Calculated properties

At the r2SCAN meta-GGA level, the (0 0 1) facet of monoclinic HZO (HfZrO₄) (space group P2₁/c) shows a specific surface energy of 1.54 J/m^2.
According to r2SCAN meta-GGA, the monoclinic LaGd₇Ga₈O₂₄ (0 0 1) surface (space group Cm) has a specific surface energy of 1.38 J/m^2.
At the r2SCAN+rVV10 level, the monoclinic CsYI₄ (1 0 0) surface (space group C2/c) shows a specific surface energy of 0.07 J/m^2.
According to r2SCAN meta-GGA, the (1-10) surface of La17Sn6RuO36 (space group P1) (remark: may be polar) has a specific surface energy of 0.67 J/m^2.